First-principles data

Task: estimate the r2SCAN with semicore states result for a Zn atom (bonded to 4 O at 1.94 to 2.02 Å) in amorphous indium-zinc oxide (1:2 In:Zn) (quenched structure 6, no defects) (remark: such values missed their lab check; a learned potential made the glass; the sign means little, as η is near 1).
Answer: ⁶⁷Zn NQCC (C_Q) 22.5 MHz

Task: estimate the CCSD(T)//ωB97X-D3(BJ) result for the gas-phase dissociation AsCl2(NHtBu) → AsCl(NHtBu) + Cl (remark: not checked against measurements).
Answer: bond dissociation energy (BDE) at 0 K 3.31 eV

Q: What does PBEsol on HSE06 geometries give for a Be_C center in 4H-SiC (4H polytype, charge -1, spin 1/2, on the quasi-cubic site of C, about Cs symmetry, nucleus: C with 4 Si at 1.86 to 1.90 Å, 3.19 Å from the atom with the most spin, mean of 2 alike)?
A: The isotropic HFCC for ¹³C is 2.90 MHz, the dipolar ¹³C hyperfine coupling constant T (A∥ = a_iso + 2T) is 1.89 MHz and the spin-up minus spin-down electron count in the atom's Voronoi cell is 0.016 electrons.

Task: estimate the DFT (PBEsol) result for a Lu_i center in LuSi [Cmcm] (remark: the same calculation in r2SCAN missed its lab check on diffusion in compounds; its lowest form is Lu on Si's site plus Si interstitial).
Answer: Esp − E_unrec (∥ b), saddle point minus unreconstructed defect 1.67 eV

Task: estimate the RPBE result for diffusion of Ti along the boundary of a Σ7 (321)[-111] symmetric tilt bicrystal of fcc Al (remark: the same calculation in r2SCAN missed its lab check; metastable, as the host can rebuild around the defect).
Answer: total activation energy for diffusion along [-111] 1.39 eV, total activation energy for diffusion along [1-45] 1.39 eV, activation energy in the easiest direction minus the bulk value -0.67 eV and lowest grain-boundary diffusion activation energy relative to bulk, including the segregation energy -0.66 eV

Q: What does ωB97M-V/SMD//B3LYP-D4 give for the cleavage of the Ta–O bond by H3PO4 in water for the TaO(OH)2-OTaO(OH)2 cluster model of Ta2O5 (4 additional explicit water molecules, 1 M etchant, pathway in which the metal first binds the incoming group) (remark: this method missed its lab check; the metal has fewer neighbors than in many solids, so may react far more easily than its film; the metal may hold too few waters; ωB97M-V's barriers on metals are below measured ones; forms with a further bridge, which can be much lower, were left out)?
A: The ΔE‡_elec(gas) contribution to ΔG‡ (25 °C) is 68.3 kJ mol⁻¹, the continuum solvation contribution to the Gibbs energy of activation at 25 °C is -8.6 kJ mol⁻¹, the ΔZPE‡ at 25 °C is 0.9 kJ mol⁻¹, the thermal enthalpy component of the free energy barrier at 25 °C is -3.0 kJ mol⁻¹ and the −TΔS‡ at 25 °C is 5.5 kJ mol⁻¹.

Q: What does DFT (r2SCAN) give for a C_O center in HfZrO4 [Pc] (2Hf+2Zr-coordinated O site (mean 2.19 Å), net spin polarization 0 μB in the +2 charge state and 1 μB in the +1 charge state, +1 state taken in its metastable configuration) (remark: it has rearranged away from the named sites; one charge is never the lowest (negative U))?
A: The configuration coordinate displacement ΔQ for the +2/+1 transition is 3.07 amu^½ Å and the largest single-atom relaxation between charge states +2 and +1 is 0.19 Å.

Task: estimate the optB88-vdW//rev-vdW-DF2 result for HMe-amd adsorbed on Al/Cu-terminated θ-CuAl2(101) (HMe-amd: N,N'-dimethylacetamidine) (remark: the same calculation in rev-vdW-DF2 missed its lab check).
Answer: adsorption energy E_ads (negative = bound) -1.54 eV and energy of formation from CH4(g), NH3(g) and H2(g) 2.95 eV

Q: What does r2SCAN on HSE06 geometries give for Se_As–V_Ga in zincblende GaAs [F-43m] (charge 0, spin 1, about Cs symmetry, nucleus: Ga with 4 As at 2.46 to 2.48 Å, 4.52 Å from the atom with the most spin, mean of 2 alike) (remark: the ground state is unsure; the isotropic part lacks core polarization; in a test radical the isotropic part was over 25% off the all-electron value)?
A: The ⁶⁹Ga isotropic hyperfine coupling is 17.3 MHz and the ⁶⁹Ga anisotropic hyperfine parameter b (A∥ = a + 2b) is 4.61 MHz.

Task: estimate the r2SCAN-D4/SMD//B3LYP-D4 result for water-induced Ge–N bond breaking at an oxidized germanium nitride surface under aqueous conditions (cluster model: GeF3-NH2) (+3 explicit H2O, pure H2O, associative) (remark: this method missed its lab check).
Answer: Gibbs free energy of activation ΔG‡ at 25 °C for the greatest climb from the reactants or any previously reached minimum 76.1 kJ mol⁻¹ and per-bond log10 TST rate (rate in s⁻¹) in water alone at T = 25 °C -0.5

Q: What does r2SCAN+rVV10 give for Mn_6/C54-TiSi2(001) (bare) (unreacted with the surface) (remark: this method missed its lab check; rests on an intact structure that is metastable against reacting with the surface; the program warned about an electronic state; the thin slab distorts; the surface is metastable, as it has a lower form)?
A: The total energy difference, heaped or upright configuration minus flat-lying configuration is 0.45 eV.

Q: What does hybrid DFT (HSE06) give for a Ta_In center in wurtzite InN [P63mc] (defect charge of +2) (remark: from a small supercell, whose images affect the defect strongly)?
A: The Ta self-force constant along the softest principal axis is 34.2 eV/Å², the on-site IFC of Ta (intermediate axis) is 35.9 eV/Å² and the Ta self-force constant along the stiffest principal axis is 35.9 eV/Å².

Task: estimate the HSE06 on r2SCAN geometries result for a Ga atom (neighbours O at 1.83, 1.89 and 1.94 Å; nearest metal Zn at 2.87 Å; 1.92 Å from the defect) with the most spin in its sphere at an O vacancy holding one H (charge 0; as H on metal; the missing O was bonded to 1 Ga and 2 Zn; nearest metals Ga at 1.9 Å, Zn at 1.9 Å, Zn at 2.2 Å, Zn at 3.4 Å and Ga at 3.8 Å) in amorphous InGaZnO4 (remark: a learned potential made the glass; it may ionize in a larger cell; this form is never the stable one in HSE06).
Answer: s-channel spin population in the atom's projector augmented-wave sphere 0.188 electrons, p-projected spin density integrated over the atomic PAW sphere 0.112 electrons and spin-up minus spin-down d occupation in the atom's PAW sphere 0.001 electrons

Task: estimate the HISS result for a-In-Ga-O (In:Ga = 2:1) containing an O_i defect (at a site where it rests at charge 0 as a peroxide ion, with O bonded to Ga at 2.14 Å, In at 2.24 Å, In at 2.44 Å, and O bonded to Ga at 2.05 Å, In at 2.23 Å, In at 2.40 Å, In at 2.63 Å) (remark: a learned potential made the glass; not checked against measurements, and a related check on crystals missed; one site in one model).
Answer: (0/−2) level relative to the valence band maximum 1.59 eV

Task: estimate the DFT (PBEsol) result for polar orthorhombic (Pca2_1) HfO2, Sr on 3.12% of cation sites, compensating O vacancies on 1.56% of O sites, uncompensated O vacancies on 1.56% of O sites (at zero stress, one Hf31SrO62 SQS realization, spatially uniform switching, roles of polar and spacer layers exchanged) (remark: the same calculation in r2SCAN+rVV10 missed its lab check; another path to the same state is lower; real films switch at far lower fields).
Answer: intrinsic coercive field from the maximum slope of the switching path, forward 15.9 MV/cm and backward intrinsic coercive field (maximum-slope estimate from the switching path) 13.6 MV/cm

Q: What does PBE0-D3(BJ)/SMD//B3LYP-D4 give for the aqueous oxidation of the Si-P bond of SiH2(OH)-PH2 (a cluster model of phosphorus-doped silicon) by peracetic acid with HF (multi-step oxidation pathway, 3 extra explicit waters, 1 mol L⁻¹ pre-associated etchant) (remark: this method missed its lab check)?
A: The G_rel of the reactant complex (RC) at 25 °C, with the infinitely separated reactants set to zero is 15.4 kJ mol⁻¹, the free energy ΔG of the reaction intermediate referenced to infinitely separated reactants (adduct, 25 °C) is 52.8 kJ mol⁻¹, the Gibbs free energy of TS2 relative to separated reactants (P–O formation, Si–P cleavage, O–O cleavage and 2 H transfers, 25 °C) is 75.3 kJ mol⁻¹ and the G(product complex) − G(separated reactants) at 25 °C is -403.9 kJ mol⁻¹.